* ZrAuCu2Ni2 [Imm2]: r2SCAN volume 13.4 Å³ per atom
* Ni2P3V4 [Amm2]: PBEsol (remark: without LO-TO splitting) highest zone-center phonon 457 cm⁻¹
* BaIn6Pt4 [I-42m], (001) facet, 10.0 Å thick film: HSE12 (remark: doubtful: it includes the strain energy of another functional's geometry) surface energy 1.16 J/m²
* Mn2Sb2Sr [P-3m1], Sn substituting for Sb, 1/12 substitution: r2SCAN (remark: doubtful) net spin moment of the cell 0.332 μB, largest spin moment on one atom 4.375 μB
* Zr3Ti2Pt3 [P63/mcm], neutral Ti vacancy, 32-atom cell: HISS density of states within about 0.4 eV of the Fermi level 0.607 states/eV per atom
* B2Mo5P [Fmmm], S substituting for P, 1/4 substitution: PBEsol density of states within about 0.4 eV of the Fermi level 0.637 states/eV per atom
* Ti4C2SSe [P-6m2], (11-20) surface, 6.4 Å film: PBEsol work function 3.96 eV
* HfRhSn [P-62c], neutral Sn on the Rh site (9-fold site), relative to the pure elements, supercell of 36 atoms: PET-OMat-S (machine-learned potential) formation energy 3.67 eV
* Cd4Se7TeZn4 [P3m1], Sb substituting for Se (site 7 of 7), 4.76% Sb doping: HSE12 calculated widest gap near the Fermi level 0.848 eV, calculated gap between filled and empty levels 0.000 eV, largest spin moment on one atom 0.170 μB
* GaIn3P3Sb [Amm2], neutral P on the Ga site, 32 atoms per supercell: r2SCAN (remark: doubtful) net spin moment of the cell 0.111 μB, largest spin moment on one atom 0.022 μB
* TeZn [P6_422], (11-20) facet, 11.4 Å thick film: mBEEF electron affinity 4.40 eV; vs measured: TeZn (F-43m): electron affinity 3.5 eV (approximate value)
* Al4CaIr2Rh [R-3m], (10-10) facet, 4.9 Å thick film: PBEsol work function 3.88 eV
* InRh2U2 [P4/mbm], (100) facet, 3.8 Å thick film: PBEsol magnetic moment 0.84 μB per atom
* AgBi2S3F [P21/m], (010) surface, 7.9 Å film: PBEsol calculated band gap 1.11 eV
* AlIn3N2P2 [Pmm2], neutral In monovacancy (site 2 of 2), 32 atoms per supercell: BEEF-vdW density of states within about 0.4 eV of the Fermi level 0.324 states/eV per atom
* AlSb [P4_2/mnm], (101) facet, 11.3 Å thick film: HISS+SOC calculated smallest direct gap 1.907 eV; vs measured: AlSb (F-43m): smallest direct gap 2.22 eV (single crystal, 300 K, p-type, electroreflectance)
* AgPd2Sn [Fm-3m], (110) facet, 9.0 Å thick film: HSE12 calculated band gap 0.00 eV
* Al5Ni4Ti [P4/mmm], (101) facet, 11.2 Å thick film: r2SCAN density of states within about 0.2 eV of the Fermi level 0.610 states/eV per atom
* BaPdSb2Zn [P4/nmm]: PET-MAD-S 1.6 (machine-learned potential) shear modulus (Hill average) 24.98 GPa, Young's modulus (Hill average) 65.70 GPa, elastic constant C11 88.89 GPa, elastic constant C12 43.22 GPa, elastic constant C13 46.36 GPa, elastic constant C33 83.40 GPa
* HgS3Zn2 [P2_1], (110) facet, 3.8 Å thick film: HISS electron affinity 3.19 eV
* Ba3SrSi8 [P-3m1]: r2SCAN volume 25.1 Å³ per atom
* As4Ga3In5Sb4 [P1], neutral Ga on the In site (site 2 of 5), 32 atoms per supercell: r2SCANh+SOC calculated widest gap near the Fermi level 0.227 eV, calculated gap between filled and empty levels 0.227 eV
* cinnabar-phase CdTe, Ca substituting for Cd, 8.33% Ca doping: r2SCAN calculated widest gap near the Fermi level 0.818 eV, calculated gap between filled and empty levels 0.818 eV; vs measured: undoped CdTe (zinc blende, F-43m): band gap 1.5 eV
* MgPt6Sn [P4/mmm]: PBEsol density of states within about 0.4 eV of the Fermi level 0.607 states/eV per atom
* CoNiPtSi3 [Pm]: r2SCAN density of states within about 0.4 eV of the Fermi level 0.244 states/eV per atom, energy of mixing from CoNi2Si3 and CoPt2Si3 in the P21/m structure 11.25 meV/atom
* Br12GeHf2Sn [C2/m]: PBEsol (remark: doubtful) hole mass (harmonic mean over directions) 0.460 m_e
* Ga2GeO8Sc2 [C2/m], neutral Sc on the Ga site, relative to the pure elements, supercell of 26 atoms: LDA (remark: doubtful: it includes the strain energy of another functional's geometry) formation energy -4.39 eV
* P3Pu4Sb [Pm-3m]: r2SCAN volume 25.2 Å³ per atom
* Ag2Au7 [P-31m]: EAM (force field) bulk modulus 153 GPa
* CaC6 [P63/mmc]: PBEsol density of states within about 0.4 eV of the Fermi level 0.198 states/eV per atom
* Mg3S2Se [Cc], neutral Mg vacancy (site 3 of 3), 48-atom cell: DD-RSH-CAM calculated widest gap near the Fermi level 2.460 eV, net spin moment of the cell 2 μB, largest spin moment on one atom 0.607 μB
* Zr2IrCo [R-3m], neutral Zr vacancy, 32-atom cell, from the pure elements: r2SCAN+rVV10 (remark: doubtful: it includes the strain energy of another functional's geometry) formation energy 3.13 eV